DFT results

- tetragonal AlY2Zn2 (P4/mbm): PET-MAD-S 1.6 (machine-learned potential) (remark: without LO-TO splitting) highest-frequency Γ mode without LO–TO splitting 213 cm-1
- tetragonal GaHf2In4 (P4/mbm): PET-OMAD-S (machine-learned potential) G_Hill 48.49 GPa, Young's modulus (Voigt–Reuss–Hill average) 121.3 GPa, C11 132.7 GPa, C12 46.08 GPa, C13 53.42 GPa, C33 162.1 GPa